First-principles data

## homogeneous gas-phase silylation step PtCl2(CO)2 + SiHCl3 → Pt(SiCl3)Cl(CO)2 + HCl
PBE0-D3(BJ)//ωB97X-D3(BJ) results
remark: not checked against measurements; a lower saddle may exist
singlet TS enthalpy at 298 K with respect to the isolated reactants (step 2 of 2): 88.3 kJ/mol